Sr2Sn3 [P4/mbm] by r²SCAN => interband ε2 (0.5 eV) 39, interband ε2 (0.75 eV) 24, interband ε2 (1 eV) 20, interband ε2 (1.25 eV) 24, interband ε2 (1.5 eV) 25, interband ε2 (2 eV) 17
CaZnSn [P6_3/mmc] by r²SCAN => interband ε2 (0.5 eV) 1.6, interband ε2 (0.75 eV) 0.12, interband ε2 (1 eV) 2.4, interband ε2 (1.25 eV) 51, interband ε2 (1.5 eV) 24, interband ε2 (2 eV) 34